Calculated properties

DFT-HSE06 gives N migration by the vacancy mechanism in 3C-SiC (F-43m) (path: the lowest for long-range travel, on C's site, paired with a vacancy of C, charge +1) (remark: a rival form or path lies close; not checked against measurements) a lowest principal value of the saddle's elastic dipole less the ground state's orientation average (positive if it expands the crystal) of -11.4 eV, a middle principal value of the saddle's elastic dipole less the ground state's orientation average (positive if it expands the crystal) of -6.8 eV and a highest principal value of the saddle's elastic dipole less the ground state's orientation average (positive if it expands the crystal) of 24.5 eV.